GeS₂Se₂Sn [No. 5] by PET-OMAD-S (machine-learned potential) (remark: doubtful: it relaxed to a cell whose proportions differ from the given one's by over 8%) → volume 24 Å³ per atom
MgZnCd2Te4 [Cm] by LDA → volume 31 Å³ per atom
AgCuIn₄ [No. 123] by r²SCAN → volume 22 Å³ per atom
NaSeTeY [No. 160] by vdW-DF-C09 → volume 28 Å³ per atom
Br₄K₂Te [No. 139] by rSCAN → volume 36 Å³ per atom
Rb2HgGeSe4 [I-42m], -1.5% biaxial strain in the (100) plane by PBEsol → volume 28 Å³ per atom
MgPbSe₃Zn [No. 156] by SCAN → volume 28 Å³ per atom
O₆PtSeSr [No. 149] by r²SCAN → volume 13 Å³ per atom